* Pb4Pd [#68]: EAM (force field) average volume per atom 28.9 Å3/atom
* Ca4PAsBr2 [P2/m], Se substituting for Br (site 2 of 2), 1 in 8: r²SCAN total spin moment m_s of the cell 0.999 μB, maximum local spin moment 0.174 μB
* Pb3Se3SnTe (110) [#99], 9.4 Å slab: PET-OMat-S (machine-learned potential) surface energy per unit area 0.18 J m-2
* Al3CuGe2Mg3 [#189]: HSE06 average DOS within approximately ±0.4 eV of the Fermi level 0.232 states/eV per atom
* SiO2 [P1], neutral B interstitial, 24-atom cell: TM computed largest energy gap near the Fermi level 3.305 eV, computed occupied-unoccupied gap 1.648 eV [observed: undoped SiO2 (amorphous, fused silica): band gap = 9.0 eV (298 K)]
* CuPd2Ta (110) [#123], 10.0 Å slab: sX-LDA (remark: doubtful: it includes the strain energy of another functional's geometry) surface energy per unit area 1.80 J m-2
* GaMg6Sn [#123], neutral Ga-on-Mg antisite (GaMg) (next to 4 Ga and 8 Mg), 32-atom cell, chemical potentials of the pure elements: LDA formation energy E_f -0.16 eV
* AuSbSe3Sr (010) [#11], 8.0 Å slab: r²SCAN EA 3.99 eV
* AuCu3 [#47]: MS0 (remark: doubtful: it includes the strain energy of another functional's geometry) formation energy from the elements -0.04 eV/atom [observed: AuCu3 (phase not stated): formation enthalpy = -6.84 kcal/mol (298.15 K)]
* ordered ReS0.5SeTe0.5 [#2], Cr replacing Re (CrRe) (next to 3 Re, 1 S, 3 Se and 2 Te), substitution level 1/12: LC-ωPBE total spin moment m_s of the cell 1 μB, maximum local spin moment 2.661 μB
* Ga2SeSi [#122]: MACE-MPA-0 (machine-learned potential) incompressibility 54 GPa
* As2BaIrNi (100) [#119], 10.0 Å slab: r²SCAN average distance from each atom to its closest neighbor 2.536 Å, geometric slab thickness excluding atomic radii 8.838 Å, shortest nearest-neighbor distance 2.279 Å
* LaRh2CoGa4 [R-3m]: SevenNet-0 (machine-learned potential) Hill shear modulus 28.50 GPa, Young's modulus (Voigt–Reuss–Hill average) 78.64 GPa, stiffness matrix element C11 178.8 GPa, stiffness matrix element C12 113.7 GPa, stiffness matrix element C13 74.91 GPa, stiffness matrix element C33 127.0 GPa
* VPt3Zn2 [P4/mmm], (101) surface, 10.7 Å film: GGA-PBEsol workfunction 4.87 eV
* Ti5Mo3 [Pmm2], Mn substituting for Ti (site 1 of 4), 1 in 20: MACE-MPA-0 (machine-learned potential) substitution energy -0.01 eV
* Al2NbPd9 [#123]: HISS average DOS within approximately ±0.4 eV of the Fermi level 0.220 states/eV per atom
* SiGe [P3m1], As substituting for Ge (site 1 of 3), 1 in 12: PET-OMAD-S (machine-learned potential) substitution energy 0.40 eV
* NbS8Sn3 [#12], nanosheet, 1-layer slab: r²SCAN+D3(BJ) (remark: doubtful) workfunction 5.76 eV
* Pt14RhW [#123], neutral Pt monovacancy (VPt) (site 4 of 5), 32-atom cell, chemical potentials of the pure elements: PET-OMat-S (machine-learned potential) formation energy E_f 1.02 eV
* C2LaLiO6 [#15], neutral Li-on-La antisite (LiLa), 40 atoms per supercell: r²SCAN+rVV10 computed largest energy gap near the Fermi level 4.774 eV, computed occupied-unoccupied gap 0.000 eV
* MnSi2 (001) [#139], 11.0 Å slab: PBEsol+DMFT largest persistent d-electron local moment in the paramagnet 0.831 μB, maximum short-time (τ = 0) d-shell moment 1.987 μB, quasiparticle mass enhancement factor m*/m_b 2.261
* As2CaCu2 (100) [#129], 6.2 Å slab: SevenNet-0 (machine-learned potential) surface energy per unit area 0.55 J m-2
* GeInLa2 (010) [#38], 9.2 Å slab: MACE-MPA-0 (machine-learned potential) surface energy per unit area 0.88 J m-2
* GaNbO4 [#30]: HSE06 a 4.911 Å, b 4.645 Å, unit-cell edge length c 5.579 Å, volumetric mass density 5.915 g/cm³, average distance from each atom to its closest neighbor 1.907 Å, shortest nearest-neighbor distance 1.870 Å